{"formula": "KGaSe2O6", "sg": "Pnma", "case": "at 300 K", "xc": "r²SCAN", "percentage ratio of third-order to harmonic forces under classical thermal sampling": 16, "percent of heat-carrying phonon scattering due to four-phonon processes": 21, "percentage contribution of tunneling to thermal conductivity": 23}